{"formula": "an As dangling bond (backed by two Ga and one In) near the interface of Al2O3 on In0.5Ga0.5As(110)", "case": "1.0 Å into the In0.5Ga0.5As from interface 1, the upper (110) face of In0.5Ga0.5As against Al2O3, total charge 0, reaction: among the atoms of As• + HF, a step that breaks As-H and forms As-H", "xc": "r2SCAN+rVV10", "remark": "one path at one site in one model; not checked against measurements", "energy of the final state relative to the neutral dangling bond alone and HF in the gas [eV]": -1.94}